Calculations on the [TaO(C6H5O7)(OH)2]²⁻ anion in water (distorted octahedral, singlet, ligand bound by 1 alcohol O and 2 carboxyl O, protonated at carboxyl O; ligand, in any protonation state: citrate) with ωB97M-V/SMD//B3LYP-D4 with no outer waters yield a Wiberg bond order from Ta to the ligand's alcohol O of 0.58, a min. Wiberg BO for Ta–O(carboxyl) of 0.28, a WBI_max for Ta–O(carboxyl) of 0.42, a tantalum–oxo Wiberg bond order (WBO) of 1.64, a Ta–OH Wiberg bond index (min) of 0.80 and a largest Ta–hydroxide Wiberg bond order of 0.81.